Q: What does PET-OMat-S (machine-learned potential) give for InCuSe₂ (Ima2, orthorhombic) (ordered Ima2 structure)?
A: The ΔEf is -0.4 eV per atom.
Experimentally, InCuSe2 (I-42d) has a formation enthalpy of -200 kJ/mol.

Q: What does HSE06 give for Co₂Ti₂SiGe (Pm, monoclinic) (Pm-ordered, unlike-pair fraction 42%) (remark: doubtful: it includes the strain energy of another functional's geometry)?
A: The ΔEf is -0.6 eV per atom.